Compound; Space group; Case; Theory; Remark; Result
(0001)-oriented MgPd3Au3 surface; P6_3/m, No. 176; 9.3 Å film; HSE06 hybrid DFT; -; calculated band gap 0.00 eV
(10-10)-oriented CePd2In surface; P6_3/mmc, No. 194; 8.0 Å film; r2SCAN meta-GGA; doubtful: the cells may be in different spin or electronic states, so their differences needn't come from the stated change; magnetic moment 0.23 μB per atom
(100)-oriented BaZnO2 surface; Pna2_1, No. 33; 12.6 Å film; GAM; -; electron affinity 1.10 eV
CaRuO4; I4_1/amd, No. 141; point defect H_{i}^{0}, 48-atom cell; DFT-LDA; -; "net spin moment of the cell 1 μB; largest spin moment on one atom 0.921 μB"